| formula | symmetry | method | conduction-band effective mass [m0] |
|---|---|---|---|
| Mg2Pb2SSe3 | P3m1 | r2SCAN | 0.47 |
| Al4N3P | Cm | HSE06 | 0.28 |